| Formula | Space group | System | measured | Functional | Surface formation energy [J m⁻²] |
|---|---|---|---|---|---|
| Ta2CrB2 | P4/mbm | (100) surface, no spin | - | DFT (PBEsol) | 4.09 |
| Cu₁₃Ga₂(21̄0) | P1̄ | - | - | r2SCAN meta-GGA | 1.42 |
| SrCd₂As₂(101̄1) | P3̄m1 | - | - | r2SCAN+rVV10 | 0.59 |
| orthorhombic Mn2B | Fddd | (131) surface | - | r2SCAN meta-GGA | 2.73 |
| Ti₂MnRh(331) | Fm3̄m | spin-unpolarized | - | r2SCAN meta-GGA | 2.88 |
| ZnNi2O4 | I41/a | (110) surface | - | r2SCAN meta-GGA | 1.21 |
| Ni₂Zn₃Si(111) | Fd3̄m | spin-unpolarized | - | r2SCAN meta-GGA | 1.64 |
| Zr5Rh | Cmcm | (113) surface | - | r2SCAN meta-GGA | 1.79 |
| SrCuBi | P63/mmc | (11-24) surface | - | r2SCAN meta-GGA | 0.64 |
| Fe₆Ga(311) | C2/m | - | - | r2SCAN meta-GGA | 2.25 |
| diselenium diiodide(211) | Aea2 | - | - | r2SCAN+rVV10 | 0.20 |
| nickeline (nickel arsenide) | - | (112̄0) surface plane, spin-unpolarized | - | r2SCAN+rVV10 | 1.20 |
| GdCoAl₄(001) | Pmma | - | - | r2SCAN meta-GGA | 1.40 |
| SrZn₂As₂(0001) | P3̄m1 | - | - | r2SCAN meta-GGA | 0.51 |
| fluorite cerium(IV) oxide(331) | - | - | CeO2 (Fm-3m): mean surface energy 1.16 J/m² (surface enthalpy, anhydrous surface, averaged over facets, calorimetry on nanoparticles) | r2SCAN meta-GGA | 1.09 |
| SiClF3 | Cmc21 | (010) surface, another cut | - | r2SCAN+rVV10 | 0.19 |